Computed values

DFT-PBEsol gives orthorhombic TiGa (Amm2) a ΔH_f of -0.46 eV atom⁻¹.
AM05 predicts that tetragonal Li3Hg2In3Te8 (P-4) (remark: doubtful: it includes the strain energy of another functional's geometry) has a ΔH_f of -0.51 eV atom⁻¹.
DFT-HSE06 predicts that InGa3NAs3 (Cm) has a ΔH_f of -0.19 eV atom⁻¹.
DFT-HSE06 predicts that monoclinic Zr6Ga2FeN3 (C2/m) has a ΔH_f of -1.12 eV atom⁻¹.
PET-MAD-S 1.6+D3(BJ) (machine-learned potential) gives triclinic GaBr2I (P-1) a ΔH_f of -1.04 eV atom⁻¹.
DFT-PBEsol predicts that rhombohedral FrBiCl6 (R-3) has a ΔH_f of -0.98 eV atom⁻¹.
DFT-PBEsol gives tetragonal CsRbMg2As2 (P4mm) a ΔH_f of -0.68 eV atom⁻¹.
DFT (LDA) predicts that CsCl-type ScCo has a ΔH_f of -0.43 eV atom⁻¹.
When NiSe (phase not stated) is measured, the formation enthalpy is -14.1 kcal/mol, or -0.306 eV/atom (298 K). DFT (LDA) gives cubic NiSe (Fm-3m) a ΔH_f of -0.12 eV atom⁻¹.
r2SCAN-L gives monoclinic SrCa2PbTeSe3 (Pm) a ΔH_f of -1.73 eV atom⁻¹.
OFR2 predicts that orthorhombic Hf3Au6Zn2Ga (Immm) (remark: doubtful: it includes the strain energy of another functional's geometry) has a ΔH_f of -0.44 eV atom⁻¹.
DFT-PBEsol gives tetragonal LiAg4Cl5 (I4/m) a ΔH_f of -0.71 eV atom⁻¹.
PET-OMat-S (machine-learned potential) gives monoclinic PbZn4S3Se2 (C2/m) a ΔH_f of -0.46 eV atom⁻¹.
TM predicts that monoclinic Sr4GeSI2 (P2/m) has a ΔH_f of -1.53 eV atom⁻¹.
r2SCAN+D4+SOC gives cubic Fr2NaInF6 (Fm-3m) a ΔH_f of -3.00 eV atom⁻¹.
DFT-HSE06 predicts that monoclinic Zn4Pb2Se4TeS (Cm) has a ΔH_f of -0.64 eV atom⁻¹.